We ran HSE03 on a sheet of MoSnS$_2$Se$_2$ (remark: doubtful: this k-mesh is coarse for a metal) and found that its work function φ is 5.72 eV.
We ran SCAN on a sheet of NbWSe$_3$S and found that its work function φ is 5.64 eV.
When a sheet of VWTe$_4$ is calculated with r2SCAN+rVV10, the work function φ is 5.00 eV.
When a sheet of HfSSe (same cell size and shape as MoSSe) is calculated with PBE, the work function φ is 5.39 eV.
We ran LDA on a sheet of GeIn2Te4 and found that its work function φ is 5.30 eV.
We ran PBE on a sheet of Hf$_4$Se$_3$S$_3$Te$_2$ (remark: doubtful) and found that its work function φ is 5.08 eV.
When a sheet of ZrVS$_4$ is calculated with LDA, the work function φ is 5.92 eV.
We ran optB88-vdW on a sheet of ZrSnSe$_4$ (+2% in-plane uniaxial strain perpendicular to the shortest lattice vector, other dimensions fixed) and found that its work function φ is 6.27 eV.
We ran optB88-vdW on a sheet of FeS (uniaxially strained in-plane by -1.5%, normal to a shortest lattice vector) and found that its work function φ is 4.89 eV.
We ran PBEsol on a sheet of TiVZrS$_6$ and found that its work function φ is 5.74 eV.
We ran r²SCAN on a sheet of MoTe$_2$ (isotropic in-plane strain of +3%) and found that its work function φ is 4.91 eV.
We ran HSE06 on a sheet of SnW$_2$S$_3$Se$_3$ (remark: doubtful: this k-mesh is coarse for a metal) and found that its work function φ is 5.83 eV.